Calculated properties

LiMnCrO4 (space group No. 74) was studied in r²SCAN+U, where its maximum local magnetic moment equals 2.67 μB, its spontaneous magnetization equals 0.00 T and its energy gain of the FM state over the most stable alternative spin configuration equals -4 meV per magnetic atom.
Within r²SCAN+rVV10, CaSb2S3I2 (space group No. 12) is found to have a maximum eigenvalue of the hole effective-mass tensor of 16 m0, an energy separation between the highest and second-highest valence bands at the VBM k-point of 0.08 eV, a smallest splitting between the lowest and next conduction bands near the conduction band minimum of 0.40 eV, a minimum VB1–VB2 splitting over states near the VBM of 0.00 eV and an average in-plane mh* of 1.98 m0.
NaBi(CO3)2 (space group No. 15) was studied in DFT-HSE06, where its ε_inf equals 3.07, its min ω_opt(Γ) equals 39 cm^-1 and its maximum zone-center phonon frequency with LO-TO splitting equals 1649 cm^-1.
Within r²SCAN+rVV10, NaCdSb (space group No. 62) is found to have a cell volume per atom of 26.4 Å^3/atom.
Within r²SCAN+rVV10, Rb2Bi2Cl5F3 (space group Amm2) is found to have a crystal density of 4.79 g/cm³, an E_hull (compound itself excluded from the hull) of 38 meV per atom and an atomization energy per atom of 3.41 eV per atom.
Within r²SCAN+rVV10, HfGe2Te5 (space group Cmcm) is found to have a magnetic moment per atom of 0.00 μB/atom.
Within r²SCAN+rVV10, Be2Os(CN)6 (space group P-3m1) is found to have a lowest optic-mode frequency ω_opt,min of 73 cm^-1, a maximum zone-center phonon frequency with LO-TO splitting of 2262 cm^-1, a total width Δω of the hyperbolic spectral ranges of 168 cm^-1 and a frequency of the softest polar mode of 379 cm^-1.
CsAu3S2 (space group No. 164) was studied in r²SCAN+rVV10, where its magnetic moment per atom equals 0.00 μB/atom.